formula & space group & system & experiment & method & remark & result \\
\hline
Hg$_{3}$Mn$_{4}$S$_{3}$Te$_{4}$ & R3m, No. 160 & - & - & PET-OMat-S (machine-learned potential) & - & formation energy -0.2 eV/atom \\
ilmenite-type ZnSiO3 & R-3 & +2% biaxial strain in the (10-10) plane, other dimensions held & unstrained ZnSiO3 (amorphous): refractive index = 1.65 (at 589 nm) & HSE06+BSE & - & refractive index at 589 nm with excitons 1.954 \\
intermetallic MgPd$_{2}$Ga & Fm-3m, No. 225 & - & - & r2SCAN meta-GGA & - & volume 15 Å³/atom \\
calcium vanadium oxide (Ca$_{3}$V$_{2}$O$_{7}$) & I4/mmm, No. 139 & with the lattice vectors of Sr$_{3}$V$_{2}$O$_{7}$ & - & r2SCAN meta-GGA & - & net magnetic moment 0.2 μB/atom \\
calcium manganese tungsten oxide (CaMnWO$_{6}$) & P312, No. 149 & - & - & PBEsol+DMFT & - & largest lasting moment of a d shell in the paramagnet 2.953 μB; largest instantaneous moment of a d shell 3.155 μB \\
La5As3 & P63/mcm & - & - & SevenNet-0 (machine-learned potential) & doubtful: it relaxed to a cell whose proportions differ from the given one's by over 8%; without LO-TO splitting & highest zone-center phonon frequency 151 cm-1 \\
intermetallic Zr$_{3}$Nb$_{3}$Ir$_{2}$ & Pmm2, No. 25 & - & - & PBEsol+DMFT & - & largest lasting moment of a d shell in the paramagnet 0.105 μB; largest instantaneous moment of a d shell 1.740 μB; mass enhancement of the quasiparticles 1.050 \\
Pd2AuTe6 (palladium gold telluride) & P-31m & P-31m site ordering, fraction of unlike pairs = 33% & - & DFT (PBEsol) & - & formation energy -0.3 eV/atom \\